First-principles data

r2SCAN predicts that interstitial iodine diffusion in TaN (P-6m2) (at rest I takes a site of N and pushes that atom out, at the highest saddle for diffusion within the (001) plane, I next to 4 N and 4 Ta, host N/Ta displaced off the lattice sites) has a ħω_min of the three I normal modes (frozen host) of 20 meV, an intermediate ħω of the three localized I modes in a rigid host lattice of 34 meV and a highest vibrational mode energy ħω of I (host atoms fixed) of 40 meV.